Calculated properties

When *HCOOH → *CHOH + *O on CH$_{2}$CHCHCH$_{2}$*-precovered Ru(0001), 2.0 CH$_{2}$CHCHCH$_{2}$* nm⁻² (periodic surface cell of 1.02 square nanometres) is calculated with harmonic transition-state theory on optB88-vdW//rev-vdW-DF2 (remark: the same calculation in rev-vdW-DF2 missed its lab check on clean surfaces' barriers; an adsorbed state may be short-lived), the common logarithm of the rate constant of the back reaction in s⁻¹ per site, at 300 °C and unit coverages is 3.1.
When Rh(111): Rh(CF$_{3}$C(O)CC(CF$_{3}$)O)(CO)$_{2}$* -> Rh(CO)$_{2}$* + CF$_{3}$C(O)CC(CF$_{3}$)O* is calculated with harmonic transition-state theory on rev-vdW-DF2 (remark: this method missed its lab check on barriers; a ligand is bound by another atom than usual; the saddle has no imaginary mode on a rigid slab; the barrier may be far too high, as the path may not begin at the reactant's lowest pose), the common logarithm of the rate constant of the back reaction in s⁻¹ per site, at 300 °C and unit coverages is 9.9.
When the reaction Si3H8* → SiH3SiH2* + SiH3* on Ni/Si-terminated NiSi(111) precovered with 1.3 iPr-amd per nm² (1.54 nm² cell, iPr-amd: N,N'-diisopropylacetamidinate) is calculated with harmonic transition-state theory on rev-vdW-DF2 (remark: this method missed its lab check on clean surfaces' barriers; the layer rearranges into a higher form than its reference, and a lower one may exist), the common logarithm of the rate constant of the back reaction in s⁻¹ per site, at 300 °C and unit coverages is -4.5 and the log10 of the reactive sticking probability at 300 °C, assuming no blocking by the layer is -5.1.
When the reaction CH3CH2OH* → CH3CHOH* + H* on Mo(110) precovered with 8.9 Cl per nm² (1.12 nm² cell) is calculated with harmonic transition-state theory on optB88-vdW//rev-vdW-DF2 (remark: the same calculation in rev-vdW-DF2 missed its lab check on clean surfaces' barriers; the layer rearranges into a higher form than its reference, and a lower one may exist; an adsorbed state may be short-lived; only an estimate, as no saddle converged), the common logarithm of the rate constant of the back reaction in s⁻¹ per site, at 300 °C and unit coverages is 13.1.